AuSiSb [R3m] / r²SCAN with independent particles and r²SCAN's gap, at long wavelengths / zero-frequency birefringence at the independent-particle level 0.444 / static refractive index in the independent-particle approximation 3.37
dipotassium oxide [P4<sub>2</sub>/mnm] / r²SCAN with independent particles and HSE06's gap, at long wavelengths / zero-frequency birefringence at the independent-particle level 0.087 / static refractive index in the independent-particle approximation 1.70
ThTe3 [P21/m] / r²SCAN+rVV10 with independent particles and G0W0's gap, at long wavelengths / zero-frequency birefringence at the independent-particle level 0.898 / static refractive index in the independent-particle approximation 3.10
TaNaN<sub>2</sub> [R-3m] / r²SCAN+rVV10 with independent particles and HSE06's gap, at long wavelengths / zero-frequency birefringence at the independent-particle level 0.591 / static refractive index in the independent-particle approximation 2.72
Zn<sub>2</sub>SbBF<sub>4</sub> [P2<sub>1</sub>2<sub>1</sub>2<sub>1</sub>] / r²SCAN+rVV10 with independent particles and HSE06's gap, at long wavelengths / zero-frequency birefringence at the independent-particle level 0.181 / static refractive index in the independent-particle approximation 2.04
Sn<sub>5</sub>Hg<sub>6</sub>Cs<sub>5</sub>F<sub>29</sub> [P2/m] / r²SCAN with independent particles and HSE06's gap, at long wavelengths / zero-frequency birefringence at the independent-particle level 0.309 / static refractive index in the independent-particle approximation 1.71
CaHfS3 [Pnma] / r²SCAN with independent particles and HSE06's gap, at long wavelengths / zero-frequency birefringence at the independent-particle level 0.062 / static refractive index in the independent-particle approximation 2.69
Zn<sub>3</sub>HgGe<sub>2</sub>S<sub>8</sub> [C2] / r²SCAN with independent particles and HSE06's gap, at long wavelengths / zero-frequency birefringence at the independent-particle level 0.032 / static refractive index in the independent-particle approximation 2.37
Sb<sub>12</sub>B<sub>2</sub>O<sub>21</sub> [P1] / r²SCAN with independent particles and HSE06's gap, at long wavelengths / zero-frequency birefringence at the independent-particle level 0.132 / static refractive index in the independent-particle approximation 2.05
potassium trisulfide [Cmc2<sub>1</sub>] / r²SCAN+rVV10 with independent particles and HSE06's gap, at long wavelengths / zero-frequency birefringence at the independent-particle level 0.399 / static refractive index in the independent-particle approximation 2.01
baddeleyite-type niobium oxynitride [P2<sub>1</sub>/c] / r²SCAN with independent particles and HSE06's gap, at long wavelengths / zero-frequency birefringence at the independent-particle level 0.212 / static refractive index in the independent-particle approximation 2.90
diantimony tetroxide [Pnna] / r²SCAN+rVV10 with independent particles and HSE06's gap, at long wavelengths / zero-frequency birefringence at the independent-particle level 0.102 / static refractive index in the independent-particle approximation 2.14 [measured: SbO2 (cervantite, Pna21): refractive index 2 (at 589 nm)]
antimony telluroiodide [P3m1] / r²SCAN+rVV10 with independent particles and HSE06's gap, at long wavelengths / zero-frequency birefringence at the independent-particle level 0.327 / static refractive index in the independent-particle approximation 3.72
Cs2O2 [Immm] / r²SCAN with independent particles and HSE06's gap, at long wavelengths / zero-frequency birefringence at the independent-particle level 0.074 / static refractive index in the independent-particle approximation 1.73
AlSn4Ta3O13 [P1] / r²SCAN with independent particles and G0W0's gap, at long wavelengths / zero-frequency birefringence at the independent-particle level 0.050 / static refractive index in the independent-particle approximation 2.33
Hg3GaSn2F9 [P-1] / r²SCAN with independent particles and HSE06's gap, at long wavelengths / zero-frequency birefringence at the independent-particle level 0.568 / static refractive index in the independent-particle approximation 2.03
InKBr<sub>2</sub> [R-3m] / r²SCAN+rVV10 with independent particles and HSE06's gap, at long wavelengths / zero-frequency birefringence at the independent-particle level 0.013 / static refractive index in the independent-particle approximation 1.95
Li<sub>2</sub>Ge<sub>3</sub>ON<sub>4</sub> [P2<sub>1</sub>] / r²SCAN+rVV10 with independent particles and HSE06's gap, at long wavelengths / zero-frequency birefringence at the independent-particle level 0.023 / static refractive index in the independent-particle approximation 2.05
Sn<sub>4</sub>Hg<sub>6</sub>Na<sub>3</sub>F<sub>23</sub> [Cm] / r²SCAN with independent particles and HSE06's gap, at long wavelengths / zero-frequency birefringence at the independent-particle level 0.404 / static refractive index in the independent-particle approximation 1.74
Na$_5$CaSnSb [R3m] / r²SCAN+rVV10 with independent particles and r²SCAN+rVV10's gap, at long wavelengths / zero-frequency birefringence at the independent-particle level 0.063 / static refractive index in the independent-particle approximation 3.43
tristrontium aluminate [I4/mmm] / r²SCAN with independent particles and HSE06's gap, at long wavelengths / zero-frequency birefringence at the independent-particle level 0.024 / static refractive index in the independent-particle approximation 1.80 [measured: Sr3Al2O6 (phase not stated): refractive index 1.728 (at 589 nm)]
Hg3SiS2F6 [P-3m1] / r²SCAN+rVV10 with independent particles and HSE06's gap, at long wavelengths / zero-frequency birefringence at the independent-particle level 0.161 / static refractive index in the independent-particle approximation 1.95
chalcopyrite SnMgP<sub>2</sub> / r²SCAN+rVV10 with independent particles and r²SCAN+rVV10's gap, at long wavelengths / zero-frequency birefringence at the independent-particle level 0.037 / static refractive index in the independent-particle approximation 2.95
CuNaCO<sub>3</sub> [Pnma] / r²SCAN+rVV10 with independent particles and HSE06's gap, at long wavelengths / zero-frequency birefringence at the independent-particle level 0.236 / static refractive index in the independent-particle approximation 1.84
TaCaNaS<sub>4</sub> [Pnma] / r²SCAN+rVV10 with independent particles and HSE06's gap, at long wavelengths / zero-frequency birefringence at the independent-particle level 0.098 / static refractive index in the independent-particle approximation 2.15
chalcopyrite CdSnP2 [I-42d] / r²SCAN+rVV10 with independent particles and r²SCAN+rVV10's gap, at long wavelengths / zero-frequency birefringence at the independent-particle level 0.024 / static refractive index in the independent-particle approximation 3.31 [measured: refractive index 3.1 (chalcopyrite, at 1600 nm)]
AsTeI [R3m] / r²SCAN+rVV10 with independent particles and HSE06's gap, at long wavelengths / zero-frequency birefringence at the independent-particle level 0.483 / static refractive index in the independent-particle approximation 3.86
InZn<sub>2</sub>Ge<sub>2</sub>As<sub>5</sub> [C222<sub>1</sub>] / r²SCAN+rVV10 with independent particles and HSE06's gap, at long wavelengths / zero-frequency birefringence at the independent-particle level 0.030 / static refractive index in the independent-particle approximation 3.49
TaHg<sub>6</sub>Te<sub>4</sub>F<sub>9</sub> [P3m1] / r²SCAN with independent particles and HSE06's gap, at long wavelengths / zero-frequency birefringence at the independent-particle level 0.046 / static refractive index in the independent-particle approximation 2.27
InGeTe<sub>3</sub> [P-31m] / r²SCAN+rVV10 with independent particles and G0W0's gap, at long wavelengths / zero-frequency birefringence at the independent-particle level 0.357 / static refractive index in the independent-particle approximation 3.39
CuK<sub>5</sub>Sb<sub>2</sub> [P6<sub>3</sub>/mmc] / r²SCAN+rVV10 with independent particles and HSE06's gap, at long wavelengths / zero-frequency birefringence at the independent-particle level 0.504 / static refractive index in the independent-particle approximation 2.45
TcO3F [P21/c] / r²SCAN+rVV10 with independent particles and HSE06's gap, at long wavelengths / zero-frequency birefringence at the independent-particle level 0.398 / static refractive index in the independent-particle approximation 2.24